Q: What does r²SCAN+rVV10 give for the band of the O-H stretch of OH bonded to Hf (the highest in wavenumber of 3 such; one mode per cell) at the reacting site before the step Hf-O-H* + Hf(NMe2)4 → Hf-O-Hf(NMe2)3* + HNMe2 (earlier: HfCl4 binds at O-H and loses Cl as HCl, then H2O replaces the grafted group's Cl with OH, releasing HCl (three times)) on Q³ α-cristobalite SiO2(101) surface (4.9 SiOH nm⁻²) (1.6 nm² cell) (remark: such values missed their lab check in r2SCAN+rVV10)?
A: The wave number (harmonic) is 3928 cm-1, the anharmonicity-corrected wavenumber (Morse model) is 3743 cm-1 and the harmonic frequency with H replaced by D is 2864 cm-1.